DFT results

Ni was studied in PW91, where its N(E) within ~0.2 eV of EF equals 1.680 states/eV per atom, its average vF equals 2.822 10⁵ m/s, its spin polarization near the Fermi level equals -79.33 % and its largest on-site spin moment equals 0.675 μ_B. In the lab, it shows an ordered moment of 0.6 μB (fcc, for Ni, 0 K, neutron diffraction).

Within TPSS, TaVSe5 [I4mm] (at 1.5 gigapascals) is found to have a magnetic moment of 0.13 Bohr magnetons per atom.

ScInN2 [P4/nmm] was studied in DFT-PBEsol, where its hole effective mass mh* harmonically averaged over directions equals 0.495 m_e.

Ti4Co7Si6 [Im-3m] (on the lattice of Ti4Co7Ge6) was studied in DFT-PBEsol, where its ⟨dNN⟩ equals 2.422 Å and its ⟨dNN⟩ (Si site, 5-fold coordination) equals 2.353 Å.

Within DFT (LDA), ordered Ba0.5Sr0.5Si2 [P2/m] ((010) biaxial strain, ε = +1.5%) is found to have a volume of 23.8 Å³ per atom.

W2Ti2Si3Ge [Pmm2] (ε_biax = +2% in the (010) plane, all other strains zero) was studied in revPBE, where its N(E) within ~0.2 eV of EF equals 0.459 states/eV per atom, its strain energy Es equals 11.91 meV atom⁻¹ and its mean in-plane normal stress in the tension-positive convention equals 5.963 GPa.

Within GLLB-SC, PbCdI4 [P2/m] is found to have a calculated smallest direct gap of 3.603 eV.

Within DFT-PBE, CSi7 [Amm2] is found to have a volume of 17.7 Å³ per atom.

WMo3S8 [Pmm2] (+2.4% biaxial strain in the (001) plane) was studied in r²SCAN+rVV10, where its calculated smallest direct gap equals 1.643 eV.

SnZrGe2Si2N8 [Pm] was studied in DFT-PBE, where its volume equals 13.4 Å³ per atom.

Within RPBE, InGaSc2N4 [P3m1] (P3m1 order with 40% unlike pairs) (remark: doubtful: it includes the strain energy of another functional's geometry) is found to have an E − E(P3m1 order, 20% unlike pairs) of 4.152 meV atom⁻¹.

Hg2Zn4Se3Te3 [P3m1] was studied in DFT-PBE, where its volume equals 29.2 Å³ per atom.

wurtzite AlN [P63mc] (-0.5% biaxial strain in the (10-10) plane) was studied in MS2, where its CBM effective mass equals 0.29 m_e.

Within HSE06+D3(BJ)-ATM, In2WO6 [P42/mnm] ((001) biaxial strain, ε = +2%) is found to have a calculated smallest direct gap of 2.942 eV.

Within HSE06@PBE, NaTaO3 [Cmcm] is found to have a calculated smallest direct gap of 5.684 eV. Experimentally, NaTaO3 (perovskite, Pnma) has a band gap of 4.0 eV (powder, solid-state synthesis at 850 °C).

CuPt-ordered InGaP2 [R3m] (+2% biaxial strain in the (0001) plane) was studied in HSE06@PBE, where its calculated smallest direct gap equals 0.988 eV. In experiments on unstrained Ga0.5In0.5P (CuPt-ordered, R3m), the band gap is 1.85 eV (298 K, ordered alloy, smallest gap observed).